Simulation summary

1. clean W(110) surface, C atom (in C10H10Hf; bonded to H, 2 C and Hf; one of 7 alike) of reacted HfCp2Me2 (split into C10H10Hf (on W) and 2 × CH3 (on W)), surface coverage 0.88 nm⁻²: RPBE ΔSCF on r²SCAN+rVV10 geometries (remark: its lab check passed, but had no case like this; other products may be lower) core-level C 1s binding energy (from the Fermi level, calibrated to one measured line) 284.64 eV
2. Sr-doped antipolar orthorhombic Pbca HfO2 with 3.12% Sr on the cation sites and 1.56% charge-compensating O vacancies on the O sites, in-plane lattice fixed to the polar phase's (001) plane at -2% biaxial strain, most stable orientation of this phase, one Hf31SrO63 special quasirandom structure: HSE06 on r²SCAN+rVV10 geometries (remark: not checked against measurements) energy relative to the polar Pca21 film -56.5 meV per formula unit
3. low quartz (SiO2), Zr_Si, charge -1, spin 1/2, about C2 symmetry, nucleus: Si with 4 O at 1.58 to 1.63 Å, 3.21 Å from the atom with the most spin, mean of 2 alike: PBEsol on HSE06 geometries (remark: a lower, rearranged state exists) net spin on the atom (in its Voronoi cell) 0.009 electrons
4. gas-phase adduct of CuI with N2H4 preceding protonolysis to Cu(NH2NH) and HI, spin multiplicity 1: PW6B95-D3(BJ)//ωB97X-D3(BJ) (remark: not checked against measurements) enthalpy at 298 K relative to the separated reactants -138.6 kJ/mol
5. aqueous cleavage of the Si-C bond of Si(OH)3-CH2SiH3 (a cluster model of SiC or SiCO) by HF with H3O⁺, 3 further explicit waters, etchant at 1 mol/L, its parts already together, dissociative path: PBE0-D3(BJ)/SMD//B3LYP-D4 (remark: this method missed its lab check) Gibbs energy barrier at 25 °C (largest rise from the reactants or any minimum reached first) 145.1 kJ/mol, log10 of the Eyring rate per bond in s⁻¹ (25 °C, 1 mol/L of preassociated etchant) -12.6
6. ZrO2 doped with 12.5% Ta (cation-site basis) in the polar orthorhombic Pca2_1 phase, with 3.12% cation vacancies (cation-site basis) as charge compensation, zero pressure, single Zr27Ta4O64 SQS realization, uniform (no nucleation or domain walls) switching via Pbcm with through-plane O displacement past the cations: r²SCAN+rVV10 mean travel of the anions relative to the cations 0.681 Å, effective charge of an anion over its travel -2.04 e
7. beta-Ga2O3 [C2/m], W_Ga, Ga site in a shell of 6 O, mean radius 2.00 Å, charge states +1 and 0 with net moments of 2 μB and 3 μB respectively: HISS (remark: the host also self-traps holes; such values missed their lab check) vertical emission energy if radiative (hole capture at charge 0) 3.54 eV
8. Hf0.5Zr0.5O2:Mg (Pca2₁, 3.12% cation-site substitution, 1.56% of O sites vacant for charge balance), (111)-oriented film at +1% epitaxial strain, biaxial, one Zr16Hf15MgO63 special quasirandom structure, uniform switching in which polar layers become spacers and vice versa: GGA-PBEsol (remark: not checked against measurements) energy of the reversed state relative to the start, with the dopants left in place 15.4 meV per formula unit, spontaneous polarization (half the charge switched along c) 48.6 μC/cm²
9. CH2CHCCH* → CH2CHCC* + H* on Al/Rh-terminated RhAl(110): r²SCAN+rVV10//rev-vdW-DF2 (remark: not checked against measurements) reaction energy (each species adsorbed separately) 0.43 eV
10. gaseous hydrogen cyanide (HCN), C atom (bonded to H and N), isolated, in vacuum: r²SCAN ΔSCF on r²SCAN+rVV10 geometries core-level C 1s binding energy (from the vacuum level, calibrated to one measured line) 293.52 eV, core-level C 1s binding-energy shift (relative to C bonded to 4 H in gaseous CH4) 2.67 eV, initial-state part of the C 1s shift (relative to C bonded to 4 H in gaseous CH4) 2.08 eV, final-state (screening) part of the C 1s shift (relative to C bonded to 4 H in gaseous CH4) 0.59 eV
11. CCH2CHC on the (211) surface of iridium precovered with 3.7 oxygen atoms per nm², supercell area of 1.09 nm²: optB88-vdW//rev-vdW-DF2 (remark: the same calculation in rev-vdW-DF2 missed its lab check on clean surfaces) formation energy (against CH4(g) and H2(g)) 4.11 eV, change in adsorption energy from the clean surface (positive if weaker) 0.75 eV
12. Hf0.5Zr0.5O2:Sc (Pca2₁, 6.25% cation-site substitution, 1.56% of O sites vacant for charge balance), fully relaxed, single Hf15Zr15Sc2O63 SQS: GGA-PBEsol (remark: not checked against measurements) lattice constant a 5.233 Å, lattice constant b 5.034 Å, lattice constant c 5.067 Å
13. polar orthorhombic Hf0.5Zr0.5O2 with both Si substitution (3.12% of cation sites) and uncompensated O-site vacancies (1.56% of O sites), zero pressure, single Zr16Hf15SiO63 SQS realization, uniform (no nucleation or domain walls) switching via Pbcm with through-plane O displacement past the cations: HSE06 on r²SCAN+rVV10 geometries (remark: not checked against measurements) switching barrier 181.8 meV per formula unit
14. V_O defect in the interface region of a-HfO2 on a-In3GaZn2O8, layer: amorphous HfO2, distance from interface 2: 2.1 Å, bonded atoms: 4 Hf: HISS (remark: one site in one model; shallow levels aren't counted; a lower structure may be missing) stable charge across the gap of amorphous In3GaZn2O8 2 e
15. electron-impact ion-pair formation from gas-phase SiH2Br giving SiH2⁺ and Br⁻: B2GP-PLYP-D3(BJ)//ωB97X-D3(BJ) (remark: not checked against measurements) thermochemical threshold energy at 0 K 8.72 eV
16. O-site Cl in amorphous In-Ga mixed oxide ([In]:[Ga] = 1:2), O site, first coordination shell in the undefected structure: 3 Ga at 1.87, 1.88, 2.04 Å: r²SCAN (remark: a learned potential made the glass; not checked against measurements; one site in one model) transition level below conduction band (+1/-1) -0.91 eV